Calculated properties

Crystal & Symmetry & Case & Theory & Remark & Result \\
\hline
rhombohedral Ga$_2$In$_2$PSb$_3$ & R-3m & - & HSE06 & doubtful: it includes the strain energy of another functional's geometry & formation energy 0.02 eV/atom \\
cubic Sn$_8$Pt$_3$Pd & Pm-3m & - & r2SCAN-L & - & ΔE$_{mix}$ vs. Fm-3m PtSn$_2$ and Fm-3m PdSn$_2$ 2.826 meV/atom \\
CaZn2TeO6 & R3 & Cu substituting for Zn (site 1 of 2), 1 in 8 & r2SCAN & - & net μ$_{spin}$ per cell 1 μ_B; largest single-site spin moment (m$_{max}$) 0.683 μ_B \\
Ag2HgBr4 & I-42m & (101) surface, 10.7 Å film & PBEsol & - & γ$_{surf}$ 0.09 J/m² \\
MgY3Ag4 & P4/mmm & neutral Mg vacancy, 32-atom cell, from the pure elements & PBEsol & - & formation enthalpy 1.93 eV \\
fcc Fe & - & Cd$_\text{Fe}$, 1/27 substitution & r2SCAN & - & ΔE$_{sub}$ 1.13 eV \\
Hf3Ge2 & P4/mbm & Rh substituting for Ge, 1 in 12 & MACE-MPA-0 (machine-learned potential) & - & ΔE$_{sub}$ 0.47 eV \\
ScSe5 & Cmcm & sheet, 2 layers & r2SCAN+D3(BJ) & - & average nearest-neighbour interatomic distance 2.507 angstrom; height difference Δz between the highest and lowest atoms 12.85 angstrom; average interlayer spacing 7.153 angstrom \\
AcFI$_2$ & - & sheet & HSE06 & - & ionization energy 7.38 eV \\
hexagonal Co$_{17}$Sb & P-6m2 & widely separated impurity pair & PBEsol & doubtful & net μ$_{spin}$ per cell 50.38 μ_B \\
tetragonal VTi$_2$CN$_2$(001) slab & I4/mmm & 12.7 Å slab & PBEsol & - & electronic density of states near the Fermi level (within about 0.2 eV) 0.437 states/eV per atom \\
Zr2NbAu & P4/mmm & (110) surface, 9.7 Å film & MACE-MPA-0 (machine-learned potential) & - & γ$_{surf}$ 1.55 J/m² \\
Zr2CuSi4 & Cmcm & (001) surface, 3.7 Å film & LDA & - & work function φ 4.60 eV \\
tetragonal CdK$_2$GeSe$_4$(001) slab & I-42m & 13.6 Å slab & HSE06 & - & average nearest-neighbour interatomic distance 2.617 angstrom; z$_{max}$ − z$_{min}$ of the slab's atomic positions 13.33 angstrom; shortest interatomic distance 2.327 angstrom \\
Hf3TaFe4 & P4/mmm & - & r2SCAN & - & unit cell dimension a 3.108 angstrom; c-axis length 12.48 angstrom \\
RhNi3Si2 & Pmc21 & (010) surface, 13.8 Å film & optPBE-vdW & - & work function φ 4.83 eV \\